First-principles data

At the rev-vdW-DF2 level, Ru(tmm)(CO)3 adsorbed on Ru(10-15) precovered with 8.9 O per nm² (1.69 nm² cell, tmm: trimethylenemethane) (remark: this method missed its lab check on clean surfaces; the layer rearranges into a higher form than its reference, and a lower one may exist; an adsorbed state may be short-lived; it may split as it lands; the layer has a lower arrangement that the search missed; the search may have missed a lower arrangement of the layer) shows a change in adsorption energy from the clean surface (positive if weaker) of 1.86 eV.